{"compound": "V2PdCu", "space_group": "P4/mmm", "method": "HSE06", "V/N [Å3/atom]": 13}
{"compound": "Ag5GaAs", "space_group": "P4/mmm", "method": "HSE06", "electronic DOS in a window of about ±0.2 eV centered on the Fermi energy [states/eV per atom]": 0.261}
{"compound": "FeS6F2", "space_group": "P-1", "system": "FM spin arrangement", "method": "r2SCAN+rVV10", "V/N [Å3/atom]": 18}
{"compound": "Co4Pd3Mn2", "space_group": "C2/m", "method": "PBEsol+DMFT", "largest long-lived d-shell local moment in the paramagnetic state [μ_B]": 3.640, "largest instantaneous d-electron local moment [μ_B]": 3.784}